According to HSE06, interstitial Si near the interface of SiO2 on Si(001) (model 3) (at a depth of 0.2 Å in amorphous SiO2 from interface 1, first shell of 2 O + 2 Si for defect charge +2 and 1 O + 2 Si for 0) (remark: one site in one model; shallow levels aren't counted; the defect moves or rebonds away from this site; its depth differs with its charge) has a thermodynamically stable charge state with the Fermi level at the Si valence band maximum of 1 e and a stable charge state at the Si CBM of 0.00 e.